Simulation summary

Q: What does PBEsol ΔSCF on r2SCAN+rVV10 geometries give for a surface Cu atom (bonded to H and 9 Cu, and to Si of the adsorbate; 0.1 Å above the adsorbate-free surface's top heavy atom) beside intact adsorbed SiH3 on clean Cu(111) (θ = 1.14 nm⁻²) (remark: its lab check passed, but had no case like this)?
A: The Cu 2p3/2 core-level binding energy (CLBE, Fermi-level reference, aligned to one measured peak) is 933.00 eV and the Cu 2p3/2 BE shift from the substrate signal is 0.19 eV.